DFT results

PW91 gives AlBN2 (P-4m2) an average electron effective mass of 0.42 m_e.
PBE+D3(BJ) gives Sb4SSe2Te3 (Cm) (-1% biaxial strain in the (001) plane) a d_max from Se to its first coordination shell of 2.989 angstrom and a strain component in the direction normal to (001) of 0.805 %.
DFT-PBE predicts that Ta2S5 (C2/m) has a heat of formation of -0.68 eV per atom.
In experiments on Cu (ccp, Fm-3m) at ambient pressure, the melting point is 1083 °C, or 1356 K. DFT-PBEsol gives Cu (Fm-3m) (at 2.5 GPa) a DOS within ~0.2 eV of E_F of 0.293 states/eV per atom, an average v_F of 11.03 10⁵ m/s and a melting point of 1491 K.